DFT results

DFT (PBE) run on Ba2SnTiO6 (space group P4mm, No. 99) finished: theoretical energy gap = 2.3 eV